{"compound": "wurtzite ZnO with Ca on 33.3% of the cation sites", "system": "stress-free, one quasi-random Zn32Ca16O48 cell, single domain", "method": "PBEsol", "remark": "not checked against measurements", "stiffness tensor element c11 [GPa]": 158, "stiffness tensor element c12 [GPa]": 105, "stiffness tensor element c13 [GPa]": 95, "stiffness tensor element c33 [GPa]": 118, "stiffness tensor element c44 [GPa]": 33}
{"compound": "wurtzite AlN with 16.7% Y on the cation sublattice", "system": "(0001) film, +3% epitaxial strain, one Al40Y8N48 SQS supercell, single-domain state", "method": "r2SCAN+rVV10", "remark": "not checked against measurements", "stiffness tensor element c11 [GPa]": 282, "stiffness tensor element c12 [GPa]": 109, "stiffness tensor element c13 [GPa]": 109, "stiffness tensor element c33 [GPa]": 240, "stiffness tensor element c44 [GPa]": 110}
{"compound": "polar Pca2₁ phase of ZrO2 with 6.25 cat.% Y and F on 3.12% of anion sites", "system": "fully relaxed (zero stress), one Zr30Y2O62F2 SQS realization, single ferroelectric domain, Voigt axes 1 ∥ long lattice vector and 3 ∥ P counted from fluorite", "method": "HSE06", "remark": "not checked against measurements", "stiffness tensor element c11 [GPa]": 338, "stiffness tensor element c22 [GPa]": 390, "stiffness tensor element c33 [GPa]": 385, "stiffness tensor element c23 [GPa]": 129, "stiffness tensor element c13 [GPa]": 97, "stiffness tensor element c12 [GPa]": 130}